First-principles data

[rVV10] TaPt2SSe5 (Cm), free-standing 2D crystal, 1-layer-thick film: cleavage energy = 0.5 J/m2
[r²SCAN+rVV10] SnGeTe3 (P-31m), free-standing 2D crystal, 1-layer-thick film: cleavage energy = 0.3 J/m2
[PET-MAD-S 1.6+D3(BJ) (machine-learned potential)] rhombohedral tungsten disulfide, free-standing 2D crystal, 1-layer-thick film: cleavage energy = 0.5 J/m2
[PET-MAD-S 1.6+D3(BJ) (machine-learned potential)] ZrPtSe4 (C2/m), free-standing 2D crystal, 2 ML: cleavage energy = 0.4 J/m2
[r²SCAN+D3(BJ)-ATM] SnAu2F8 (P-1), free-standing 2D crystal, 2 ML: cleavage energy = 0.3 J/m2
[rVV10] FeNiSe4 (C2/m), free-standing 2D crystal, 1-layer-thick film: cleavage energy = 0.6 J/m2
[PET-OMat-S+D3(BJ) (machine-learned potential)] HfSSe (Cm), sheet, 1 layer: cleavage energy = 0.4 J/m2
[r²SCAN+D3(BJ)-ATM] TiMoSe4 (Cm), free-standing 2D crystal, 4 ML: cleavage energy = 0.4 J/m2
[r²SCAN+D3(BJ)] scandium tantalate (ScTaO4) (P2/m), free-standing 2D crystal, 1-layer-thick film: cleavage energy = 0.3 J/m2
[vdW-DF2] In2Ga2Se3Te (Pm), sheet, 3 layers: cleavage energy = 0.2 J/m2
[r²SCAN+D3(BJ)] Sn4PtS5Se5 (Cm), free-standing 2D crystal, 1-layer-thick film: cleavage energy = 0.3 J/m2
[r²SCAN+D3(BJ)-ATM] ordered Sn0.5Ge0.5S0.5Se1.5 (P2_1/m), free-standing 2D crystal, 1-layer-thick film: cleavage energy = 0.2 J/m2
[HSE06+D3] GeRhTe3 (R-3), sheet, 3 layers: cleavage energy = 0.3 J/m2
[rVV10] arsenic (As) (P-3m1), free-standing 2D crystal, 2 ML: cleavage energy = 0.4 J/m2
[rVV10] HfSeHBr (R3m), sheet, 1 layer: cleavage energy = 0.4 J/m2
[rVV10] PdNb2S2Se4 (C2/m), free-standing 2D crystal, 1-layer-thick film: cleavage energy = 0.5 J/m2
[rVV10] ordered W0.5Mo0.5SSe (P2/m), free-standing 2D crystal, 1-layer-thick film: cleavage energy = 0.5 J/m2
[r²SCAN+D3(BJ)] Hf2VSnSe8 (P2/m), sheet, 2 layers (remark: not the ground state; doubtful): cleavage energy = 0.4 J/m2
[r²SCAN+D3(BJ)] PtSn2Nb2S10 (Cm), free-standing 2D crystal, 1-layer-thick film: cleavage energy = 0.3 J/m2
[rVV10] Ni5AsTe2 (I4/mmm), sheet, 2 layers: cleavage energy = 0.6 J/m2
[SevenNet-0+D3(BJ) (machine-learned potential)] SiSbSe3 (R-3), sheet, 1 layer: cleavage energy = 0.3 J/m2
[r²SCAN+D3(BJ)] ordered Zr0.75Ti0.25Te2 (R-3m), free-standing 2D crystal, 3 ML: cleavage energy = 0.4 J/m2
[HSE06+D3] TiSnSe4 (P2/c), free-standing 2D crystal, 1-layer-thick film: cleavage energy = 0.2 J/m2
[HSE06+D3] SrMgBiI (R-3m), free-standing 2D crystal, 2 ML: cleavage energy = 0.1 J/m2
[r²SCAN+D3(BJ)-ATM] HfP2O6F2 (P-3m1), free-standing 2D crystal, 2 ML: cleavage energy = 0.2 J/m2
[rev-vdW-DF2] HfSn2S6 (C2/m), sheet, 2 layers: cleavage energy = 0.3 J/m2
[r²SCAN+D3(BJ)] Sb2SSeTe (Cm), free-standing 2D crystal, 2 ML: cleavage energy = 0.3 J/m2
[MACE-MPA-0+D3(BJ) (machine-learned potential)] Sr2ZnO2I2 (I4/mmm), free-standing 2D crystal, 1-layer-thick film: cleavage energy = 0.3 J/m2
[rev-vdW-DF2] Ge2Sb2Se5 (P-3m1), free-standing 2D crystal, 2 ML: cleavage energy = 0.3 J/m2
[r²SCAN+D3(BJ)] Lu2CAt2 (P-3m1), free-standing 2D crystal, 1-layer-thick film: cleavage energy = 0.3 J/m2
[r²SCAN+D3(BJ)] TaNiTe2 (Pmna), free-standing 2D crystal, 1-layer-thick film: cleavage energy = 0.5 J/m2
[CHGNet 0.3.0+D3(BJ) (machine-learned potential)] MoSeTe (P6_3mc), free-standing 2D crystal, 1-layer-thick film: cleavage energy = 0.6 J/m2